First-principles data

splitting of the Si–Si bond of the SiGe model cluster Si(OH)3-Si(SiH3)(GeH3)2 on reaction with the F⁻ anion under aqueous conditions, 1 M etchant, 3 more waters treated explicitly, associative channel | ωB97M-V/SMD//B3LYP-D4 (remark: this method missed its lab check) | E_elec(PC) rel. to isolated reactants -139.2 kJ/mol
breaking of the Si-N bond of SiF2-NH in the cyclic cluster SiF2NH(SiH2NH) (Si3N4 model) by the F⁻ anion in aqueous medium, 1 M etchant, 3 more waters treated explicitly, associative channel | ωB97M-V/SMD//B3LYP-D4 (remark: this method missed its lab check) | E_elec(PC) rel. to isolated reactants -198.3 kJ/mol
Si–N bond scission by NH4⁺/HF2⁻ in water for the Si(OH)3-NHSi(OH)3 cluster model of silicon nitride, associative reaction path, 1 M etchant as a preformed complex, 3 added explicit waters | ωB97M-V/SMD//B3LYP-D4 (remark: this method missed its lab check) | E_elec(PC) rel. to isolated reactants -113.3 kJ/mol
Si-O bond-breaking step in wet etching of low-k SiCOH (modeled by the Si(CH3)F2-OSiH3 cluster) by HF in water, 1 M etchant, 3 more waters treated explicitly, associative channel | ωB97M-V/SMD//B3LYP-D4 (remark: this method missed its lab check) | E_elec(PC) rel. to isolated reactants -21.2 kJ/mol